We ran LAK on ordered Si0.5Ge0.5 (Cm) (remark: doubtful: it includes the strain energy of another functional's geometry) and found that its energy relative to the Pmma ordering is 0.277 meV per atom.
When ordered Sn0.5Si0.5 (Pmma) (ordered Pmm2 structure with 50% unlike-atom pairs) is calculated with PET-OMat-S (machine-learned potential), the energy relative to the Pmma ordering is -0.608 meV per atom.
When ZrNbN2 (Amm2) is calculated with rev-vdW-DF2 (remark: doubtful: it includes the strain energy of another functional's geometry), the energy relative to the Pmma ordering is -17.98 meV per atom.